Computed values

- IrP3(110) (Im-3)/La2Zr2O7(110) (Fd-3m) heterointerface: r2SCAN+rVV10 with HSE06 band edges valence band offset Ev(IrP3) − Ev(La2Zr2O7) 3.80 eV, conduction band offset Ec(IrP3) − Ec(La2Zr2O7) -1.05 eV